formula & case & theory & remark & result \\
\hline
cyclo[CH2CH2CH2CH2CH2CH2] adsorbed on Al-terminated γ-TiAl(110) & - & rev-vdW-DF2 & this method missed its lab check & E_ad (negative = bound) -0.39 eV; energy of formation from CH4(g) and H2(g) 3.42 eV \\
octafluorocyclobutane adsorbed on bare α-Al2O3(0001) & non-dissociative adsorption, θ = 0.73 nm⁻² & r2SCAN+rVV10 & not checked against measurements & energy of adsorption, negative when adsorption is favorable -0.68 eV \\
H2O adsorbed on Si(111)-(1×1)-H with monolayer H termination of the top Si atoms & non-dissociative adsorption, θ = 0.87 nm⁻² & HSE06-D3//r2SCAN+rVV10 & not checked against measurements & energy of adsorption, negative when adsorption is favorable -0.12 eV \\
BuNH2 adsorbed on amorphous SiO2 with 4.1 OH per nm² & non-dissociative adsorption, θ = 0.69 nm⁻² & r2SCAN+rVV10 & this method missed its lab check; one small patch, and a learned potential made the glass; the surface is metastable, as it has a lower form & energy of adsorption, negative when adsorption is favorable -1.31 eV \\
NH3 adsorbed on fluorinated monoclinic HfO2(-111), with 18.3 F per nm² & coverage 0.76 per nm², intact & HSE06-D3//r2SCAN+rVV10 & not checked against measurements; the surface is metastable, as it has a lower form; a bond of the surface opens & energy of adsorption, negative when adsorption is favorable -1.43 eV \\
HNEt2 adsorbed on β-Si3N4(0001) with 6.0 NH2 and 6.0 NH per nm² & coverage 0.67 per nm², intact & ωB97M-V//r2SCAN+rVV10 & not checked against measurements & energy of adsorption, negative when adsorption is favorable -0.51 eV \\
GeH4 on the 2×1 reconstructed Ge(100) surface terminated by one Cl per dimer atom & non-dissociative adsorption, θ = 0.78 nm⁻² & r2SCAN+rVV10 in VASP & not checked against measurements & energy of adsorption, negative when adsorption is favorable -0.15 eV \\
SiH2Cl2(ads) on Mo(111) & - & r2SCAN+rVV10//rev-vdW-DF2 & the same calculation in rev-vdW-DF2 missed its lab check; some starts fell apart, so it may be short-lived & E_ad (negative = bound) -2.24 eV; formation energy (gas-phase references: HCl, SiH4, H2) -3.91 eV \\